Computed values

At the PBE level, hexagonal TbMgZn (P-62m) shows a modulus of rigidity (G) of 22 GPa and an elastic modulus (E) of 59 GPa.
At the PBE level, orthorhombic YPtSi2 (Immm) shows an average volume per atom of 18.1 A^3/atom.
According to r2SCAN+U, orthorhombic NiMn2O4 (Cmc2_1) has a total magnetic moment per atom of 0.00 Bohr magnetons per atom. Measurements on NiMn2O4 (phase not stated) find a saturation moment per atom of 0.05 μB (4.2 K, cation distribution parameter y = 0.74).
At the r2SCAN level, YbZnIn (P63/mmc) shows a density of 8.64 g cm⁻³, a formation energy ΔEcp relative to the most competing phases of 6 meV atom⁻¹, a cohesion energy of 2.44 eV per atom and an electronic DOS g(EF) of 0.69 per eV per atom.
According to r2SCAN, NaFe3H6 (C2/m) has a heat of formation of -0.01 eV per atom.
According to r2SCAN, NiAs-type MgPo (P63/mmc) has a total magnetic moment per atom of 0.00 Bohr magnetons per atom.
At the r2SCAN level, NiOsSi (F-43m) shows a density of 11.33 g cm⁻³, a formation energy ΔEcp relative to the most competing phases of 205 meV atom⁻¹, a cohesion energy of 6.00 eV per atom and an electronic DOS g(EF) of 0.62 per eV per atom.
According to r2SCAN, rhombohedral CsRbI2 (R-3m) has a density of 3.58 g cm⁻³, a formation energy ΔEcp relative to the most competing phases of 5 meV atom⁻¹ and a cohesion energy of 2.73 eV per atom.
According to HSE06, orthorhombic Rb2PdI3Br (Amm2) has a calculated band gap of 1.78 eV.
According to r2SCANh, orthorhombic LuSBr (Pnma) has a total magnetic moment per atom of 0.00 Bohr magnetons per atom.
At the HSE06 level, AuCdSi3As5 (P1) shows a calculated band gap of 0.76 eV.
According to PBE, tetragonal Nb5Ni4P4 (I4/m) has a calculated band gap of 0.00 eV.